DFT results

Calculations on CaGa2SiP4 (I-42m) with PBEsol yield a conduction-band effective mass of 0.11 m_0. With LDA, we obtain for Ga2Al3As3Sb2 (Imm2) a conduction-band effective mass of 0.06 m_0. With r2SCAN, we obtain for Rb2CaCl4 (I4/mmm) a conduction-band effective mass of 0.46 m_0. Calculations on CsK2RbAu2P2 (Pm) with PBEsol yield a conduction-band effective mass of 0.40 m_0. Calculations on CuAl3P2Te2 (P-4m2) with r2SCAN yield a conduction-band effective mass of 0.41 m_0. With HSE06, we obtain for LiScNiGe (F-43m) a conduction-band effective mass of 0.59 m_0. With LDA, we obtain for Ba3SrMg2P4 (Cm) a conduction-band effective mass of 0.39 m_0. With r2SCAN, we obtain for NaTaN2 (I-42d) a conduction-band effective mass of 0.71 m_0. With r²SCAN+D4, we obtain for Sr2Zn2OSe2F2 (I4/mmm) a conduction-band effective mass of 0.36 m_0. With PBEsol, we obtain for NaLiBe2Bi2 (P-3m1) (remark: doubtful: the gap is so narrow that the bands may be inverted) a conduction-band effective mass of 0.27 m_0. Calculations on KAuSe (Pnma) with r2SCAN yield a conduction-band effective mass of 0.45 m_0. With HLE16, we obtain for Ba2Pb2SbSe2Br (I4/mmm) a conduction-band effective mass of 0.29 m_0. With LDA, we obtain for K2TeI6 (potassium hexaiodotellurate) (Fm-3m) a conduction-band effective mass of 0.25 m_0. Calculations on In2BP3 (I-4m2) with mBJ (remark: doubtful) yield a conduction-band effective mass of 0.31 m_0. Calculations on ScInTeS5 (P1) with PBEsol yield a conduction-band effective mass of 1.16 m_0. Calculations on K2PBr5 (I4mm) with r²SCAN+D3(BJ) yield a conduction-band effective mass of 0.55 m_0. With TASK, we obtain for Pb3SiO6 (R-3) a conduction-band effective mass of 2.07 m_0. Calculations on CdAlPSe (R3m) with LDA yield a conduction-band effective mass of 0.12 m_0. With r2SCAN, we obtain for MnGa2O4 (I-4) a conduction-band effective mass of 0.30 m_0. With PBEsol, we obtain for Sr4TeSe3 (Pmmm) (remark: doubtful) a conduction-band effective mass of 0.36 m_0. Calculations on NaBe4As3 (R-3m) with PBEsol yield a conduction-band effective mass of 0.32 m_0. Calculations on K2TeI4 (I4/mmm) with BEEF-vdW yield a conduction-band effective mass of 0.52 m_0. Calculations on InAl2SbAs2 (Cm) with MN15-L (remark: doubtful) yield a conduction-band effective mass of 0.34 m_0. With LMBJ, we obtain for MgBeZn2S4 (R3m) a conduction-band effective mass of 0.31 m_0. With r2SCAN, we obtain for Pb2HgSeTe2 (P1) a conduction-band effective mass of 0.25 m_0. With r²SCAN+D3(BJ), we obtain for KCd2InSe2S2 (Fmm2) a conduction-band effective mass of 0.17 m_0. Calculations on CsTlPb2Cl6 (R3) with WC yield a conduction-band effective mass of 0.97 m_0. With r2SCAN, we obtain for Sr4S3Se (Pm-3m) a conduction-band effective mass of 0.41 m_0. With r²SCAN+D3(BJ), we obtain for Cd3BeSeTe3 (R3m) a conduction-band effective mass of 0.12 m_0. With PBEsol, we obtain for RbLiZnO2 (C2/m) a conduction-band effective mass of 0.33 m_0. With HLE17, we obtain for Cu2InAlTeSe3 (P1) a conduction-band effective mass of 0.15 m_0. With MN15-L, we obtain for Li2SnPbSe3 (Cm) a conduction-band effective mass of 0.28 m_0.